Crystal, Symmetry, Functional, Shear modulus [GPa], Young's modulus [GPa], measured
Cs2CaTe2, Ibam, DFT (r2SCAN), 4, 12, -
Sr3ScMoO6, R-3c, DFT (r2SCAN), 64, 161, -
AgI, Fm-3m, r²SCAN+rVV10, 13, 36, "AgI (β, P63mc): shear modulus = 4.4 GPa, Young's modulus = 12 GPa"
Hf2TaC2N, Immm, DFT (r2SCAN), 206, 499, -